HSE06, on the structure from r2SCAN, of the electrons alone, at long wavelengths run on Na5Si(PO4)3 [R32] finished: HSE06 refractive index = 1.548, HSE06-calculated refractive-index anisotropy Δn = 0.006